First-principles data

Pb3ZnSTeSe2 (Amm2) / LDA (remark: doubtful: it relaxed to a cell whose proportions differ from the given one's by over 8%) / energy of mixing from Pb3ZnSTe3 and Pb3ZnSSe3 in the Amm2 structure 28.88 meV/atom